## intermetallic Ca5Zn4Sn (P4/mmm)
r2SCAN meta-GGA results
mean Bader atomic volume of calcium: 15.4 Å3
mean Bader atomic volume of zinc: 33.2 Å3
mean Bader atomic volume of tin: 41.3 Å3